{"compound": "Sm₂SCl₄", "space_group": "C2/c", "method": "r²SCAN", "hole mass (along c) [m_e]": 2.2, "hole mass (along b) [m_e]": 3.2, "hole mass (normal to the bc plane) [m_e]": 7.1}
{"compound": "MoHf₃Ca₃N₈", "space_group": "R3̄m", "method": "r²SCAN", "hole mass (in the ab plane) [m_e]": 0.37, "hole mass (along c) [m_e]": 2.2}
{"compound": "ZnBaP₁₄", "space_group": "Pnma", "method": "r²SCAN", "hole mass (along b) [m_e]": 1.5, "hole mass (along c) [m_e]": 2.9, "hole mass (along a) [m_e]": 8.1}
{"compound": "NaYGeO4", "space_group": "Pnma", "method": "r²SCAN", "hole mass (along b) [m_e]": 1.5, "hole mass (along c) [m_e]": 4.8}
{"compound": "W₄Zn₃CuO₁₆", "space_group": "P2", "method": "r²SCAN", "hole mass (at 17° from the normal to the ab plane) [m_e]": 3.6, "hole mass (along b) [m_e]": 5.8, "hole mass (at 17° from a) [m_e]": 16}
{"compound": "AgAuI2Cl2", "space_group": "C2/c", "method": "r²SCAN+rVV10", "hole mass (at 13° from c) [m_e]": 1.3, "hole mass (at 13° from the normal to the bc plane) [m_e]": 2.2, "hole mass (along b) [m_e]": 7.8}
{"compound": "Au₂Rb₄ICl", "space_group": "P2/m", "method": "r²SCAN+rVV10", "hole mass (along b) [m_e]": 1.9, "hole mass (at 11° from [10−1]) [m_e]": 9.5, "hole mass (at 11° from [101]) [m_e]": 24}
{"compound": "Na3Li3ZnF8", "space_group": "R-3m", "method": "r²SCAN", "hole mass (in the ab plane) [m_e]": 6.7, "hole mass (along c) [m_e]": 14}